intermetallic Ni₂Rh₆Pt (C2/m) was studied in r2SCAN meta-GGA, where its asymmetry parameter η of the Ni EFG tensor equals 0.20, its electric field gradient V_zz at Pt equals -3.95 ×10²¹ V/m² and its asymmetry parameter η of the Pt EFG tensor equals 0.74.
Within r2SCAN meta-GGA, intermetallic Zr₂MnIn (Pmma) is found to have a DOS at E_F of 0.35 per eV per atom.
Holes in β1-ThK₂F₆ was studied in HSE06 with spin–orbit coupling (remark: The holes are so heavy that they may hop rather than move in bands, which the calculation assumes), where its Seebeck coefficient at 600 K and a carrier concentration of 1e+18 cm⁻³ equals 824 μV K⁻¹, its Seebeck coefficient at 600 K and a carrier concentration of 1e+19 cm⁻³ equals 626 μV K⁻¹, its Seebeck coefficient at 600 K and a carrier concentration of 1e+20 cm⁻³ equals 427 μV K⁻¹ and its Seebeck coefficient at 600 K and a carrier concentration of 1e+21 cm⁻³ equals 229 μV K⁻¹.
Within r²SCAN with spin–orbit coupling, NiRhCu (P21/m) is found to have an orbital moment μ_L of Rh for b-axis magnetisation of 0.040 μ_B, an orbital moment μ_L of Cu for b-axis magnetisation of 0.002 μ_B, a nickel orbital moment m_orb for the [1 0 −0.20] spin direction of 0.069 μ_B, a rhodium orbital moment m_orb for the [1 0 −0.20] spin direction of 0.031 μ_B and a copper orbital moment m_orb for the [1 0 −0.20] spin direction of 0.002 μ_B.
The 197Au Mössbauer resonance in intermetallic Cu₂AuAl (Pmmn) was studied in r2SCAN meta-GGA, where its quadrupole splitting (QS) at the Au site equals -1.35 mm/s, its electric field gradient V_zz at Au equals -12.6 ×10²¹ V/m² and its asymmetry parameter η of the Au EFG tensor equals 0.25.
MnGe₃Br₈ (R-3m) was studied in r²SCAN with spin–orbit coupling, where its manganese orbital moment m_orb for the [0.47 1 −0.80] spin direction equals 0.014 μ_B and its manganese orbital moment m_orb for the [1 0.01 0] spin direction equals 0.014 μ_B.
Within r²SCAN+rVV10 and r²SCAN, AgZn₂AlTe₄ (silver zinc aluminum telluride) (I-42m) is found to have a hole effective mass including the polaron correction of 0.51 m_e.
Within r²SCAN with spin–orbit coupling, intermetallic Ni₃Pt₄Ga₂ (C2/m) is found to have a theoretical limit of the magnetic energy product (BH)_max of 9 kJ/m³.
Within r²SCAN+rVV10, the 197Au Mössbauer resonance in AuVI₆ (gold vanadium iodide) (C2/m) is found to have a quadrupole splitting (QS) at the Au site of 0.59 mm/s, an electric field gradient V_zz at Au of 5.57 ×10²¹ V/m² and an asymmetry parameter η of the Au EFG tensor of 0.02.
Within r²SCAN with spin–orbit coupling, intermetallic Ti₃Co₂Rh (P4/mmm) is found to have a m_L(Rh) with spins along the a direction of 0.008 μ_B.
Within r2SCAN meta-GGA, TbNi₄P₂ (terbium nickel phosphide) (P4₂/mnm) is found to have a hyperbolic bandwidth of 0.00 eV.
the MoSi₂N₄/PbI₂ vdW heterojunction was studied in r²SCAN+rVV10 with HSE06 band edges, where its conduction band lineup (top layer measured from the bottom layer) equals 0.747 eV.
Gd on Al's site in Al3O3N (R-3m) (site 6c at 0 0 0.37, in the growth that favours it most) was studied in r²SCAN with HSE06 band edges, where its formation energy with the Fermi level at midgap equals 2.42 eV.
vanadia (Cc) was studied in r2SCAN meta-GGA, where its u_rms(V) along a at 298 K equals 0.088 angstrom, its V rms displacement from equilibrium along b, ⟨u_b²⟩^(1/2), at 298 K equals 0.106 angstrom, its rms thermal displacement of V atoms parallel to c at 298 K equals 0.091 angstrom, its u_rms(O) along a at 298 K equals 0.125 angstrom, its O rms displacement from equilibrium along b, ⟨u_b²⟩^(1/2), at 298 K equals 0.125 angstrom and its rms thermal displacement of O atoms parallel to c at 298 K equals 0.126 angstrom.
Experimentally, CuGaSe2 (I-42d) has a band gap of 1.67 eV (chalcopyrite, direct). Within G0W0 and the Wannier-Mott model, for the lowest exciton, which may be dark or indirect, chalcopyrite CuGaSe2 (I-42d) (on the r2SCAN structure) (remark: with the binding by the Wannier–Mott model) is found to have a calculated optical gap of 1.33 eV.
paraelectric antimony sulfide iodide (Pnma) was studied in HSE06 with spin–orbit coupling, where its undoped Seebeck coefficient at 900 K equals -543 μV K⁻¹.
Within r²SCAN with spin–orbit coupling, barium gadolinium tantalum oxide (C2/m) is found to have a gadolinium orbital moment m_orb for the [1 0 0.57] spin direction of 0.016 μ_B and a gadolinium orbital moment m_orb for the [0.18 0 1] spin direction of 0.016 μ_B.
Within HSE06 with spin–orbit coupling, intermetallic ScNbPt₂Sn₂ (Pmn2₁) is found to have an undoped Seebeck coefficient at 600 K of 9 μV K⁻¹.
Within r2SCAN meta-GGA, GaCr₂O₆ (gallium chromium oxide) (P4₂/mnm) is found to have a spin-wave stiffness of 511 meV Å² and an exchange stiffness A of 7.1 pJ/m.
Conduction electrons in Sb₂SiTe₄ (R-3m) was studied in HSE06 with spin–orbit coupling, where its Seebeck coefficient at 600 K and a carrier concentration of 1e+18 cm⁻³ equals -5 μV K⁻¹.
Within r²SCAN shifted to the HSE06 gap, Rb₂YCu₃F₁₂ (rubidium yttrium copper fluoride) (C2) is found to have an optical absorption coefficient for vertical transitions at a wavelength of 589 nm of 12 per μm.
Hᵢ in KZrHP₂O₈ (P2/c) was studied in HSE06 hybrid DFT, where its ε(+1/-1) − E_v equals 4.16 eV and its E_c − ε(+1/-1) equals 2.02 eV.
SnTl₂MnPo₄ (I-42m) was studied in r²SCAN with spin–orbit coupling, where its anisotropy constant K equals 0.60 MJ/m³ and its magneto-crystalline anisotropy energy E_MCA equals 1.0 meV per magnetic atom.
Within r2SCAN meta-GGA, V2Co3Rh3 (Pmmm) is found to have a Weiss temperature of -516 K, a spin-wave stiffness of 1380 meV Å² and an exchange stiffness A of 19 pJ/m.